optB86b-vdW gives omega-phase Ti a DOS within ~0.4 eV of E_F of 1.073 states/eV per atom.
BLYP predicts that Mo2ZrN3 (space group Cmc21) has a DOS within ~0.4 eV of E_F of 0.317 states/eV per atom.